{"formula": "amorphous SiO2 with 4.1 OH per nm²", "case": "band of the torsion of OH bonded to Si (one mode per cell) at the reacting site before the step O-H* + Hf(NEtMe)4 → O-Hf(NEtMe)3* + HNEtMe, 1.5 nm² cell", "xc": "rev-vdW-DF2", "remark": "not checked against measurements; one small patch, and a learned potential made the glass; less sure, as it couples to atoms that were held", "infrared intensity per cell for polarization perpendicular to the surface [km/mol]": 18}
{"formula": "bare (0001)-oriented β-Si3N4 surface", "case": "band of the rock of CH3 bonded to C (mixed with the rock of CH3 bonded to N; rock of CH2 bonded to C and N; the highest in wavenumber of 4 such; 2 modes per cell) at the reacting site after the step Hf(NEtMe)4 → Hf(NEtMe)3* + NEtMe*, 1.5 nm² per periodic cell", "xc": "r2SCAN+rVV10", "remark": "not checked against measurements; the product may have lower forms", "infrared intensity per cell for polarization perpendicular to the surface [km/mol]": 6.3}
{"formula": "otherwise H-covered Si(001)-2×1", "case": "band of the bend of GeH bonded to three Si (2 modes per cell) at the reacting site after the step Cl* + H* → HCl(g) (with one atom from each of two neighbouring top atoms that aren't dimerised (SiH-Cl and GeH-H); each site atom also has an outer H), 2.4 nm² cell", "xc": "PBEsol", "remark": "not checked against measurements; the product may have lower forms", "infrared intensity per cell for polarization perpendicular to the surface [km/mol]": 0.1}
{"formula": "hydroxylated monoclinic HfO2(-111) slab carrying 2.3 bridging and 2.3 terminal OH groups per square nanometer", "case": "band of the antisymmetric Hf-O stretch of O bonded to four Hf (mixed with the skeletal bend at Hf bonded to two Cl and three O; skeletal bend at Hf bonded to six O; one mode per cell) at the reacting site before the step (O)2HfCl2* + H2O → (O)2HfCl(OH)* + HCl (earlier: HfCl4 binds at O-H and loses Cl as HCl, then the grafted group loses Cl as HCl to another O-H), 1.3 nm² per periodic cell", "xc": "PBEsol", "remark": "not checked against measurements; less sure, as it couples to atoms that were held; rough, from few k-points", "absolute IR intensity A per cell (E ∥ surface, both directions summed) [km/mol]": 340}
{"formula": "hydroxylated α-Al2O3(0001), with 15.3 bridging OH per nm²", "case": "band of the bend of OH bonded to two Al and Hf (mixed with the rock of CH3 bonded to O; the highest in wavenumber of 3 such; one mode per cell) at the reacting site after the step O-H* + Hf(MeCp)2Me(OMe) → O-Hf(MeCp)2(OMe)* + CH4, 1.4 nm² cell", "xc": "PBEsol", "remark": "not checked against measurements; the product may have lower forms; rough, from few k-points", "absolute IR intensity A per cell (E ∥ surface, both directions summed) [km/mol]": 32}
{"formula": "AlN(10-10), with one NH2 on each top Al and one H on each top N", "case": "band of the antisymmetric N-H stretch of weakly hydrogen-bonded NH2 bonded to Al (6 modes per cell) at the reacting site before the step N-H* + HfCl4 → N-HfCl3* + HCl, 0.9 nm² cell", "xc": "PBEsol", "remark": "not checked against measurements; rough, from few k-points", "absolute IR intensity A per cell (E ∥ surface, both directions summed) [km/mol]": 140}
{"formula": "Ge(100)-(2×1):H with one H bonded to each Ge of every dimer", "case": "band of the symmetric Mo-O stretch of O bonded to Mo (one mode per cell) at the reacting site after the step Ge-H* + MoO2Cl2 → Ge-MoO2Cl* + HCl, 1.3 nm² per periodic cell", "xc": "rev-vdW-DF2", "remark": "not checked against measurements; the product may have lower forms", "infrared intensity per cell for polarization perpendicular to the surface [km/mol]": 58}